DFT results

Calculations on the (010) Au2BaGeTe4 surface [I222] (film thickness 15.9 Å) with r2SCAN yield an ionization potential of 5.35 eV.
With PBEsol, we obtain for a neutral Cl vacancy in KAcCl4 [P4/mmm] (24-atom cell) a calculated widest gap near the Fermi level of 3.738 eV and a calculated gap between filled and empty levels of 0.455 eV.
Calculations on a neutral Si vacancy (10-fold site) in B2Mn6Si [Immm] (36-atom supercell, elemental reference states) with HSE06 (remark: doubtful: it includes the strain energy of another functional's geometry) yield a formation energy of -20.20 eV.
Calculations on HoRu2Ge2 [I4/mmm] with PET-OMat-S (machine-learned potential) yield a volume of 17.8 Å³/atom.
With r2SCAN, we obtain for TiCoSi [P31m] a density of states within about 0.4 eV of the Fermi level of 0.625 states/eV per atom.
With MACE-MPA-0 (machine-learned potential), we obtain for Sc4SiTe3 [I4/mmm] a shear modulus (Hill average) of 39.10 GPa, a Young's modulus (Hill average) of 97.09 GPa, an elastic constant C11 of 152.8 GPa, an elastic constant C12 of 20.38 GPa, an elastic constant C13 of 22.60 GPa and an elastic constant C33 of 127.9 GPa.
Calculations on a slab cut parallel to the (10-11) plane of Nb2Ni6Ta5 (~8 Å thick, indexed on the ordered crystal's axes, outermost Nb replaced by Mo) with HSE06 yield a density of states within about 0.2 eV of the Fermi level of 0.701 states/eV per atom.
Calculations on Pd substituting for Rh (site 2 of 4) in Ca3Rh8In [R3m] (1 in 32) with optB88-vdW (remark: doubtful: it includes the strain energy of another functional's geometry) yield a substitution energy of -0.42 eV.
With PBEsol, we obtain for the (110) NbPd3Zr4 surface [P4/mmm] (film thickness 4.8 Å) a surface energy of 1.69 J/m2.
Calculations on neutral interstitial Se in PtSe10Sn4 [P-3m1] (45-atom supercell, elemental reference states) with r2SCAN (remark: doubtful: it includes the strain energy of another functional's geometry) yield a formation energy of 1.58 eV.
With HISS, we obtain for a Zn atom occupying an Al lattice site in Ag5Al [Pmmn] (1 of 4 replaced) a density of states within about 0.4 eV of the Fermi level of 0.240 states/eV per atom.
With r2SCAN, we obtain for the (010) cupric molybdate-III surface [P-1] (film thickness 14.5 Å) (remark: not the ground state) a calculated band gap of 0.60 eV.
With vdW-DF2, we obtain for a Mo atom occupying a Cu lattice site in L10 AuCu [P4/mmm] (1 of 16 replaced) (remark: doubtful: it includes the strain energy of another functional's geometry) a substitution energy of 1.54 eV.
Calculations on the (010) surface of Sr2HfPbO6 [P21/c] (8.8 Å film) with vdW-DF-C09 yield an ionization potential of 5.98 eV.
Calculations on AlHf3N2 [P63/mmc] with HSE06 yield a density of states within about 0.4 eV of the Fermi level of 0.271 states/eV per atom.
With r2SCAN, we obtain for the (100) InPd2Y2 surface [P4/mbm] (film thickness 7.7 Å) a density of states within about 0.2 eV of the Fermi level of 0.610 states/eV per atom.
Calculations on the (010) Co2MoSi3Ti3 surface [Amm2] (film thickness 16.1 Å) with PBEsol yield a density of states within about 0.2 eV of the Fermi level of 0.733 states/eV per atom.
With r2SCAN+rVV10, we obtain for AlCoHfIr [I-4m2] a magnetic moment of 0.25 μB/atom.
Calculations on the (110) AlRuTaV surface [F-43m] (film thickness 6.6 Å) with v2-sregTM yield a magnetic moment of 0.46 μB/atom.
Calculations on AlCaZn3 [I4mm] with LDA yield a density of states within about 0.2 eV of the Fermi level of 0.423 states/eV per atom.
Calculations on Mo substituting for Nb (next to 2 As and 4 P) in TaNbAsP [P1] (1 in 12) with HSE06 (remark: doubtful: it includes the strain energy of another functional's geometry) yield a substitution energy of 1.08 eV.
Calculations on a freestanding sheet of α-zirconium(II) iodide [P21/m] (1-layer) with HSE06+BSE yield a binding energy of the lowest direct exciton of 0.506 eV and an energy of the lowest bright exciton of 0.500 eV.
Calculations on a Co atom occupying a Cu lattice site in AsCu2NiS4 [I-42m] (1 of 8 replaced) with HSE06 (remark: doubtful: it includes the strain energy of another functional's geometry) yield a substitution energy of 0.96 eV.
With r2SCAN, we obtain for the (110) O4TiV surface [Pmma] (film thickness 6.6 Å) a density of states within about 0.2 eV of the Fermi level of 0.112 states/eV per atom, a spin polarisation near the Fermi level of 99.52 % and a largest spin moment on one atom of 1.418 μB.